Calculated properties

rhombohedral Bi2SeS2 (space group R-3m, #166), calcium substitutional on bismuth
functional: r²SCAN+rVV10, against HSE06's band edges
donor ionization energy ΔED from the conduction band edge: 1.10 eV
acceptor transition level relative to the valence band maximum: 0.24 eV
deepest defect level measured from the nearest band edge: 0.24 eV

monoclinic CaAlTiN3 (space group Cc, #9), oxygen substitutional on nitrogen
functional: r²SCAN, against HSE06's band edges
donor ionization energy ΔED from the conduction band edge: 0.70 eV
deepest defect level measured from the nearest band edge: 0.70 eV